First-principles data

We ran PBEsol on HSE06 geometries on Tc_Si in β-Si3N4 (charge -2, spin 1/2, about C1 symmetry, nucleus: Tc with 5 N at 1.96 to 2.45 Å, part of the defect and with the most spin) (remark: transition-metal guests' couplings missed their lab check; the orbital term is left out, and may be large) and found that its isotropic hyperfine coupling constant a_iso of ⁹⁹Tc is -143 MHz and its ⁹⁹Tc dipolar hyperfine constant b (A∥ = a + 2b) is -111 MHz.
When Tc_Mg in rock-salt MgO (charge 0, spin 1/2, about D4h symmetry, nucleus: Tc with 6 O at 2.15 to 2.21 Å, part of the defect and with the most spin) is calculated with DD-PBE0 on HSE06 geometries (remark: transition-metal guests' couplings missed their lab check; the orbital term is left out, and may be large), the isotropic hyperfine coupling constant a_iso of ⁹⁹Tc is -408 MHz and the ⁹⁹Tc dipolar hyperfine constant b (A∥ = a + 2b) is -133 MHz.